DFT results

When AlTi$_2$N (#166) is calculated with PET-OMat-S (machine-learned potential), the formation energy is -1.2 eV per atom.

We ran HSE06 on Al$_4$NbHf (#216) (remark: doubtful: it includes the strain energy of another functional's geometry) and found that its formation energy is -0.4 eV per atom.

We ran PBEsol+D3(BJ) on Al$_2$PBi (#122) and found that its formation energy is -0.1 eV per atom.

When LaCaN$_4$ (#5) is calculated with SCAN+rVV10 (remark: doubtful: it includes the strain energy of another functional's geometry), the formation energy is -0.9 eV per atom.

When Sr$_2$P$_2$O$_2$S$_3$ (#12) is calculated with MACE-MPA-0+D3(BJ) (machine-learned potential), the formation energy is -1.6 eV per atom.

When Os$_2$YP$_2$ (#139) is calculated with SG4, the formation energy is -0.8 eV per atom.

When Al$_5$InP$_6$ (#156) is calculated with r2SCAN, the formation energy is -0.7 eV per atom.

When Zn$_2$Pb$_2$SSe$_3$ (#160) is calculated with PBEsol, the formation energy is -0.5 eV per atom.

We ran PBEsol on ZnCdMg$_2$O$_4$ (#156) and found that its formation energy is -1.9 eV per atom.

When Ag$_2$BC$_2$ (#139) is calculated with HSE06, the formation energy is 1.3 eV per atom.

When IrSrNaH$_6$ (#216) is calculated with SevenNet-l3i5 (machine-learned potential), the formation energy is -0.5 eV per atom.

When Al$_3$Mo (#194) is calculated with rSCAN, the formation energy is -0.2 eV per atom.